* Sc2YAl2N5 [R3m], -1.5% biaxial strain in the (0001) plane: HISS (remark: without LO-TO splitting) highest zone-center phonon frequency 790 cm⁻¹
* ZnTiO3 [Cmc21], +3% uniaxial strain along [010], other dimensions held: GGA-PBEsol (remark: without LO-TO splitting) highest zone-center phonon frequency 749 cm⁻¹
* ZrTe₄ [P4/mcc]: r2SCAN meta-GGA (remark: without LO-TO splitting) highest zone-center phonon frequency 214 cm⁻¹
* Sr₂MnO₂Cl₂ [I4/mmm], [001] axis strained uniaxially by +0.8%: r2SCAN meta-GGA (remark: without LO-TO splitting) highest zone-center phonon frequency 495 cm⁻¹
* La₂Pb₂S₃OCl₂ [Pm]: r2SCAN meta-GGA (remark: without LO-TO splitting) highest zone-center phonon frequency 428 cm⁻¹
* Ca₂PdSi [Amm2]: GGA-PBEsol (remark: without LO-TO splitting) highest zone-center phonon frequency 341 cm⁻¹
* HgF [I4/mmm], at 8 GPa: DFT-LDA (remark: doubtful: it relaxed to a cell whose proportions differ from the given one's by over 8%; without LO-TO splitting) highest zone-center phonon frequency 347 cm⁻¹
* delta′-Ti2N [I41/amd], -3% biaxial strain in the (100) plane: PET-OMAD-S (machine-learned potential) (remark: without LO-TO splitting) highest zone-center phonon frequency 735 cm⁻¹
* CdPb₃Ga₄O₁₀ [P1]: GGA-PBEsol (remark: without LO-TO splitting) highest zone-center phonon frequency 709 cm⁻¹
* Mn₂B₂Si [Cmmm], -1.6% biaxial strain parallel to (001): GGA-PBEsol (remark: without LO-TO splitting) highest zone-center phonon frequency 1003 cm⁻¹
* PdRuF₆ [R3̄], +1% biaxial strain parallel to (0001): SevenNet-0 (machine-learned potential) (remark: without LO-TO splitting) highest zone-center phonon frequency 502 cm⁻¹
* Cd₂MgSTe₂ [Cm]: r2SCAN meta-GGA (remark: without LO-TO splitting) highest zone-center phonon frequency 335 cm⁻¹